Calculated properties

Zn₃ZrMg₂ (P4/mmm, No. 123) / r2SCAN / hyperbolic bandwidth 0.00 eV / average interband ε₂ between 800 and 2500 nm 51
Cu₈ZrSc₃ (P3m1, No. 156) / r2SCAN / hyperbolic bandwidth 0.00 eV / average interband ε₂ between 800 and 2500 nm 49
Al₄Ir₂Y (Pnma, No. 62) / r2SCAN / hyperbolic bandwidth 0.00 eV / average interband ε₂ between 800 and 2500 nm 45
ordered Hf₀.₅Ti₀.₅N (R3̄m, No. 166) / r2SCAN / hyperbolic bandwidth 0.00 eV / average interband ε₂ between 800 and 2500 nm 22
ZnRh₁₂V₆ (R3̄, No. 148) / r2SCAN / hyperbolic bandwidth 0.00 eV / average interband ε₂ between 800 and 2500 nm 81
Sc4Rh2PtGa (R-3m) / r2SCAN / hyperbolic bandwidth 0.00 eV / average interband ε₂ between 800 and 2500 nm 33
Rh₅Sr₂As₄ (Fmmm, No. 69) / r2SCAN / hyperbolic bandwidth 0.00 eV / average interband ε₂ between 800 and 2500 nm 33
AgMoSc₂ (P4/mmm, No. 123) / r2SCAN / hyperbolic bandwidth 0.00 eV / average interband ε₂ between 800 and 2500 nm 38
LaMg3Ni2 (C2/m) / r2SCAN / hyperbolic bandwidth 0.00 eV / average interband ε₂ between 800 and 2500 nm 48
α-ThC₂ / r2SCAN / hyperbolic bandwidth 0.19 eV / average interband ε₂ between 800 and 2500 nm 12
InAgMg₂ (P4/mmm, No. 123) / r2SCAN / hyperbolic bandwidth 0.00 eV / average interband ε₂ between 800 and 2500 nm 43
Ca3Pd3Zn2 (Cmcm) / r2SCAN / hyperbolic bandwidth 0.00 eV / average interband ε₂ between 800 and 2500 nm 40